Within GLLB-SC, rhombohedral As$_{2}$O$_{3}$ (space group R3m) (uniaxially strained by -3% along [1$\bar{1}$00], zero transverse strain) is found to have an electron band mass of 1.73 m_0.
Within LDA, monoclinic Sc$_{4}$SnAsTe$_{2}$ (space group P2/m) (remark: doubtful: it includes the strain energy of another functional's geometry) is found to have a formation energy per atom of -1.2 eV/atom.
Within B3LYP, InAl3As3Sb (space group Amm2) is found to have a computed minimum vertical band gap of 1.790 eV.
Ba2SbTaO6 (space group R-3) (at 6 GPa) was studied in PBEsol (remark: without LO-TO splitting), where its highest-frequency Γ mode without LO–TO splitting equals 783 cm^-1.
Within HSE06, tetragonal Hf$_{2}$RuNiBi$_{2}$ (space group I$\bar{4}$2d) is found to have a density of 12.52 g/cm3, a ⟨d$_{NN}$⟩ of 2.691 angstrom, a lattice parameter a of 6.289 angstrom, a cell parameter along the c axis of 12.54 angstrom and an average of the 4 shortest interatomic distances from the Hf site of 2.721 angstrom.
Within r2SCAN, orthorhombic ordered Cd$_{0.75}$Hg$_{0.25}$S (space group Pmm2) is found to have a volume of 26 Å³ per atom.
tetragonal RuPtAl$_{2}$ (space group P4/mmm) was studied in r2SCAN (remark: doubtful: two programs disagree under PBEsol), where its extinction coefficient k at 193 nm equals 1.523.
orthorhombic W$_{2}$Mo$_{2}$CrC$_{5}$ (space group Amm2) ((001) plane strained biaxially by -3%) was studied in r2SCAN-L, where its density of states N(E) averaged over approximately E$_{F}$ ± 0.2 eV equals 0.199 states/eV per atom.